First-principles data

* Si: silicon with 2 As added and 3 Si removed, structure 488c4a: PBEsol total energy change from the initial state 0.57 eV